r2SCAN + spin-orbit coupling predicts that C₁₆H₁₁N₅S₂ (P1̄) has a spin-orbit-induced spin splitting in the valence band of 0.00 meV, a valence-band spin-splitting constant of 0.00 eV Å, a conduction-band spin splitting of 0.00 meV and a conduction-band spin-splitting coefficient α of 0.00 eV Å.

r2SCAN predicts that Gd₃Cu₃Sb₄ (I4̄3d) has a formation energy relative to the convex hull of 0.0 meV/atom, an E_coh of 4.22 eV per atom, a volumetric mass density of 8.59 g cm⁻³ and a ΔEf with SOC of -0.824 eV per atom.

r2SCAN gives Ag₇Zn₃Ga₂ (Fmmm) an atomic volume of 16.3 Å^3/atom.

HSE06 predicts that NaBa₄Al₂B₈O₁₈Br₃ (P4₂nm) has a calculated Eg (direct) of 5.00 eV and a calculated Eg^SOC of 4.98 eV.

r2SCAN+U predicts that Na₅Co₂O₅ (C2/c) has an E_form of -1.46 eV per atom.

r2SCAN predicts that Ti₂RhPd₅ (Pbam) has a distance between the nearest titanium and rhodium atoms of 2.67 Å, a distance between the nearest titanium and palladium atoms of 2.69 Å and a closest Pd–Pd contact distance of 2.73 Å.

r2SCAN+rVV10 shifted to the HSE06 gap gives CsLi₂LaI₆ (R3̄) a direct optical absorption onset E_onset at 1 μm⁻¹ of 4.69 eV, a calculated E_onset − Eg of 0.35 eV, a direct optical absorption onset E_onset at 10 μm⁻¹ of 4.80 eV, a linear absorption coefficient (direct transitions, 589 nm) of 0.00 per μm and an ideal solar cell efficiency for a 0.5 μm thick absorber with direct absorption only of 0.0 %.

r2SCAN gives CrCoIr3 (P-1) a magnitude of ms(Cr) with SOC of 2.26 μB and a magnitude of ms(Co) with SOC of 1.87 μB.

r2SCAN gives TaNbNiP (P21/m) an occupation n_5d per Ta atom of 4.1, a tantalum 5d band centre (filled states only, Fermi level at zero) of -2.94 eV, an occupation n_4d per Nb atom of 4.4, a niobium 4d band centre (filled states only, Fermi level at zero) of -2.57 eV, an occupation n_3d per Ni atom of 8.7 and a nickel 3d band centre (filled states only, Fermi level at zero) of -2.69 eV.

r2SCAN+rVV10 predicts that CdC₅ONH₅Cl₂ (C2/c) has a distance between the nearest nitrogen and hydrogen atoms of 1.02 Å, a distance between the nearest hydrogen and carbon atoms of 1.08 Å, a distance between the nearest carbon and oxygen atoms of 1.29 Å, a distance between the nearest cadmium and oxygen atoms of 2.33 Å and a distance between the nearest hydrogen and chlorine atoms of 2.54 Å.

r2SCAN gives Y₃ZnGa₁₂ (P4/mmm) a mean Y Bader volume of 15.4 Å3, a mean Zn Bader volume of 14.8 Å3 and a mean Ga Bader volume of 19.8 Å3.

r2SCAN gives Sr₂ScGaO₅ (Ima2) a distance between the nearest gallium and oxygen atoms of 1.82 Å, a distance between the nearest scandium and oxygen atoms of 2.06 Å and a distance between the nearest strontium and oxygen atoms of 2.50 Å.

r2SCAN+rVV10 predicts that Tc₃Te₄Cl (P1̄) has an occupation n_4d per Tc atom of 6.1, an occupied Tc 4d band centre relative to the VBM of -3.20 eV, an occupation n_5s per Te atom of 1.8, an occupied Te 5s band centre relative to the VBM of -11.62 eV, an occupation n_5p per Te atom of 4.1 and an occupied Te 5p band centre relative to the VBM of -3.28 eV.

r2SCAN + spin-orbit coupling predicts that caesium metaphosphate (CsPO₃) (Pnma) has a spin-orbit-induced spin splitting in the valence band of 0.00 meV, a valence-band spin-splitting constant of 0.00 eV Å, a conduction-band spin splitting of 0.00 meV and a conduction-band spin-splitting coefficient α of 0.00 eV Å.

r2SCAN shifted to the HSE06 gap gives Li₄NpS₅ (I4/m) a refractive index perpendicular to the c axis at 589 nm of 3.51 and an index of refraction for c-polarized light (589 nm) of 2.05.

r2SCAN predicts that Th₂ScB₆C₃ (P6/mmm) has a Re εr at 633 nm wavelength of 1.2 and an ε″(633 nm) of 11.

r2SCAN+rVV10 gives Rb₃SnBiSb₂ (Cm) a calculated energy band gap of 0.00 eV.

r2SCAN predicts that Dy₂SnS₅ (Pbam) has a C11 of 130 GPa, a C12 of 51.7 GPa, a C13 of 44.5 GPa, a C22 of 163 GPa, a C23 of 65.4 GPa and a C33 of 169 GPa.

r2SCAN predicts that AuCu3-type YIn3 (Pm-3m) has a ħω_p of 6.41 eV, a Fermi velocity vF (rms) of 8.79 ×10⁵ m/s and a product of resistivity and mean free path of 11.4 ×10⁻¹⁶ Ω m².

r2SCAN+rVV10 predicts that Na₂PaU₂Se₆ (C2/m) has a m(Pa) of 1.09 μB and a m(U) of 2.58 μB.

HSE06 gives yttrium monoaluminate (YAlO₃) (Imma) a calculated energy band gap of 6.02 eV.

HSE06 predicts that ZnCl₆ (P1̄) has a calculated energy band gap of 3.48 eV.

r2SCAN+rVV10 predicts that BaCuAs (I4₁md) has an atomic volume of 24.5 Å^3/atom.

r2SCAN gives Y₂Cu₂In (P4/mbm) a ħω_p of 3.92 eV, a Fermi velocity vF (rms) of 3.85 ×10⁵ m/s, a product of resistivity and mean free path of 13.4 ×10⁻¹⁶ Ω m², a minimum unscreened plasma frequency of 3.27 eV, a maximum Drude plasma frequency of 4.98 eV and a ρλ product along the best axis of 9.22 ×10⁻¹⁶ Ω m².